[rev-vdW-DF2] Mo_Al defect 4.7 Å below the Al(111) surface: vertical offset of Mo above the highest atoms of the clean substrate = -4.81 Å, Mo displacement from the ideal lattice site = 0.11 Å, r(Mo–nearest Al) = 2.78 Å, Bader charge on Mo = -1.30 e, maximum host-atom displacement = 0.16 Å
[rev-vdW-DF2] molybdenum incorporated at one lattice site of the silicon plane that terminates the (112) surface of tetragonal MoSi₂: vertical offset of Mo above the highest atoms of the clean substrate = -0.23 Å, Mo displacement from the ideal lattice site = 0.71 Å, r(Mo–nearest Si) = 2.39 Å, shortest distance from the Mo atom to another Mo atom = 2.54 Å, Bader charge on Mo = 0.12 e, maximum host-atom displacement = 0.55 Å
[rev-vdW-DF2] single Mo_Si defect 3.1 Å beneath the Si-terminated (111) surface of C54-TiSi₂, axis convention a < b < c (remark: the clean surface is partly reconstructed): vertical offset of Mo above the highest atoms of the clean substrate = -2.97 Å, Mo displacement from the ideal lattice site = 0.25 Å, r(Mo–nearest Ti) = 2.59 Å, r(Mo–nearest Si) = 2.61 Å, Bader charge on Mo = -0.14 e, maximum host-atom displacement = 0.17 Å
[rev-vdW-DF2] Si-terminated TaSi₂(101̄2) with one Ta atom 3.3 Å below the surface replaced by Mo: vertical offset of Mo above the highest atoms of the clean substrate = -3.35 Å, Mo displacement from the ideal lattice site = 0.05 Å, r(Mo–nearest Si) = 2.56 Å, Bader charge on Mo = 0.22 e, maximum host-atom displacement = 0.10 Å
[rev-vdW-DF2] one Mo atom replacing one Si atom 4.5 Å under the Si-terminated (111) face of CoSi₂: vertical offset of Mo above the highest atoms of the clean substrate = -4.49 Å, Mo displacement from the ideal lattice site = 0.05 Å, r(Mo–nearest Co) = 2.33 Å, r(Mo–nearest Si) = 2.69 Å, Bader charge on Mo = 0.67 e, maximum host-atom displacement = 0.13 Å
[rev-vdW-DF2] Mo_Rh defect 4.0 Å below the Rh(110) surface: vertical offset of Mo above the highest atoms of the clean substrate = -3.93 Å, Mo displacement from the ideal lattice site = 0.02 Å, r(Mo–nearest Rh) = 2.65 Å, Bader charge on Mo = 0.99 e, maximum host-atom displacement = 0.07 Å
[rev-vdW-DF2] Mo_Cu defect 1.2 Å below the Cu(110) surface: vertical offset of Mo above the highest atoms of the clean substrate = -1.09 Å, Mo displacement from the ideal lattice site = 0.07 Å, r(Mo–nearest Cu) = 2.55 Å, Bader charge on Mo = 0.49 e, maximum host-atom displacement = 0.12 Å
[rev-vdW-DF2] Mo in place of one Ru atom 1.3 Å below the Al-terminated RuAl(100) surface: vertical offset of Mo above the highest atoms of the clean substrate = -1.57 Å, Mo displacement from the ideal lattice site = 0.32 Å, r(Mo–nearest Ru) = 2.46 Å, r(Mo–nearest Al) = 2.63 Å, Bader charge on Mo = -0.70 e, maximum host-atom displacement = 0.27 Å
[rev-vdW-DF2] Mo_Ru defect 0.3 Å below the Ru(101̄1) surface: vertical offset of Mo above the highest atoms of the clean substrate = -0.25 Å, Mo displacement from the ideal lattice site = 0.05 Å, r(Mo–nearest Ru) = 2.63 Å, Bader charge on Mo = 0.64 e, maximum host-atom displacement = 0.02 Å
[rev-vdW-DF2] Mo in place of one Si atom in the top plane of the Si-terminated ZrSi2(021) surface, axes c < a < b: vertical offset of Mo above the highest atoms of the clean substrate = 0.14 Å, Mo displacement from the ideal lattice site = 0.15 Å, r(Mo–nearest Si) = 2.43 Å, r(Mo–nearest Zr) = 2.82 Å, Bader charge on Mo = -0.52 e, maximum host-atom displacement = 0.08 Å